Simulation summary

HSE06 gives 84SiO2-10.5Ta2O5-5.5TiO2 glass (mol%) (remark: a learned potential made the glass) a calculated electronic gap counting tail states of 5.416 eV.